Within r²SCAN+SOC, neutral Hᵢ in TaNb₂P₃ in No. 8 (48-atom cell) is found to have a computed energy of the lowest unoccupied state relative to the highest occupied state of 0.000 eV. P(Se) in BeZnSeTe in No. 160 (1 in 7) was studied in DFT (r2SCAN) (remark: doubtful), where its computed energy of the lowest unoccupied state relative to the highest occupied state equals 0.000 eV. Within DFT (r2SCAN), neutral Asᵢ in InAl₅As₆ in No. 5 (48-atom cell) is found to have a computed energy of the lowest unoccupied state relative to the highest occupied state of 0.351 eV. Ag₃CuO₂ in No. 166 was studied in DFT-PBEsol, where its computed energy of the lowest unoccupied state relative to the highest occupied state equals 0.047 eV. Pd(Rh) in AgRhF₄ in No. 65 (12.5% Pd) was studied in DD-r²SCANH, where its computed energy of the lowest unoccupied state relative to the highest occupied state equals 1.787 eV, its net spin magnetic moment per cell equals 1 μ_B and its largest local magnetic moment (spin contribution) equals 0.861 μ_B. Neutral Mo(Te) in Mo₂S₃Te in No. 12 (24-atom cell) was studied in DFT (r2SCAN), where its computed energy of the lowest unoccupied state relative to the highest occupied state equals 0.148 eV. As(P) in ScPSe in No. 129 (6.25% As) was studied in hybrid DFT (HSE06), where its computed energy of the lowest unoccupied state relative to the highest occupied state equals 0.000 eV. Within DFT (r2SCAN), As(Sn) in 4H-SnS₂ in No. 186 (1 in 8) is found to have a computed energy of the lowest unoccupied state relative to the highest occupied state of 0.000 eV. Within DFT-PBEsol, Si(Al) (site 2 of 5) in Ga₃Al₅N₇P in No. 156 (1 in 15) is found to have a computed energy of the lowest unoccupied state relative to the highest occupied state of 0.000 eV. S substituting for O in Ba2LaRuO6 in R-3 (1 in 18) was studied in DFT-PBEsol (remark: not the ground state), where its computed energy of the lowest unoccupied state relative to the highest occupied state equals 0.070 eV. Within DFT (r2SCAN), In(Sn) in chalcopyrite-type ZnSnSb₂ (1 in 8) is found to have a computed energy of the lowest unoccupied state relative to the highest occupied state of 0.000 eV. Within hybrid DFT (HSE06), a neutral Cu-on-Li antisite in LiSr2CuO4 in P4/mmm (32-atom cell) (remark: doubtful: the run may have ended in a false, metastable or unconverged electronic or spin state) is found to have a computed energy of the lowest unoccupied state relative to the highest occupied state of 0.000 eV, a net spin magnetic moment per cell of 0.000 μ_B and a largest local magnetic moment (spin contribution) of 0.499 μ_B. Within hybrid DFT (HSE06), Na(Si) in beta-WSi₂ (1 in 18) is found to have a computed energy of the lowest unoccupied state relative to the highest occupied state of 0.000 eV. Within DSH, Pd(Sc) in thortveitite (Sc₂Si₂O₇) (16.7% Pd) is found to have a computed energy of the lowest unoccupied state relative to the highest occupied state of 4.541 eV, a net spin magnetic moment per cell of 1 μ_B and a largest local magnetic moment (spin contribution) of 0.729 μ_B. Within DFT (r2SCAN), neutral V(Ga) in Na₂Ga₂GeS₆ in No. 43 (44-atom cell) is found to have a computed energy of the lowest unoccupied state relative to the highest occupied state of 0.916 eV. Within DFT-PBEsol, a neutral In vacancy (site 3 of 3) in Sc2In3Ga3N8 in P3m1 (48-atom cell) is found to have a computed energy of the lowest unoccupied state relative to the highest occupied state of 0.046 eV. Within PBEsol+D3(BJ), neutral Gaᵢ in Ga₆N₄PAs in No. 156 (36-atom cell) is found to have a computed energy of the lowest unoccupied state relative to the highest occupied state of 0.000 eV. Within hybrid DFT (HSE06), Li₂PbF₆ in No. 146 is found to have a computed energy of the lowest unoccupied state relative to the highest occupied state of 5.505 eV. TaRu₂In in No. 123 was studied in r²SCAN+D3(BJ)-ATM, where its computed energy of the lowest unoccupied state relative to the highest occupied state equals 0.000 eV. In₆SnP₄As₂Sb in No. 5 (middle pair) was studied in vdW-DF-cx, where its computed energy of the lowest unoccupied state relative to the highest occupied state equals 0.000 eV. Lu(Sc) (next to 6 C) in ScAl₂CNO in No. 166 (1 in 6) was studied in DFT-PBEsol, where its computed energy of the lowest unoccupied state relative to the highest occupied state equals 0.169 eV. Within r²SCAN+D3(BJ), neutral V(Sc) (site 3 of 3) in ScSbSeTe₂ in No. 1 (30-atom cell) is found to have a computed energy of the lowest unoccupied state relative to the highest occupied state of 0.000 eV. Within rVV10, HfSnTe₄ in No. 36 is found to have a computed energy of the lowest unoccupied state relative to the highest occupied state of 0.122 eV. Within SCAN0, N substituting for O (site 2 of 3) in ZrMoO5 in C2/c (10% N) is found to have a computed energy of the lowest unoccupied state relative to the highest occupied state of 3.205 eV, a net spin magnetic moment per cell of 1 μ_B and a largest local magnetic moment (spin contribution) of 0.397 μ_B. Within DFT (r2SCAN), As(Te) (site 1 of 2) in Cd₃Hg₃S₄Te₂ in No. 156 (1 in 6) is found to have a computed energy of the lowest unoccupied state relative to the highest occupied state of 0.000 eV. Within hybrid DFT (HSE06), I(Se) (site 1 of 4) in ZrSn₃Se₈ in No. 2 (1 in 16) is found to have a computed energy of the lowest unoccupied state relative to the highest occupied state of 0.000 eV. Ga substituting for Zn (site 2 of 4) in Hg2Zn2S3Te in Pm (1 in 8) was studied in DFT (LDA), where its computed energy of the lowest unoccupied state relative to the highest occupied state equals 0.000 eV. Fe(Ga) (site 6 of 7) in Ga₇AlP₂As₆ in No. 160 (1 in 21) was studied in DFT (r2SCAN), where its computed energy of the lowest unoccupied state relative to the highest occupied state equals 0.121 eV. GeSb4Se4 in P-3m1 was studied in revPBE0, where its computed energy of the lowest unoccupied state relative to the highest occupied state equals 0.127 eV. A neutral N interstitial in TiTe in I41md (36-atom cell) was studied in hybrid DFT (HSE06), where its computed energy of the lowest unoccupied state relative to the highest occupied state equals 0.000 eV. A neutral Se interstitial in Sn3Ge3Se2Te4 in P1 (24-atom cell) was studied in DFT (LDA), where its computed energy of the lowest unoccupied state relative to the highest occupied state equals 0.143 eV. Within hybrid DFT (HSE06), neutral Hᵢ in CaMgSb₂ in No. 59 (32-atom cell) is found to have a computed energy of the lowest unoccupied state relative to the highest occupied state of 0.000 eV.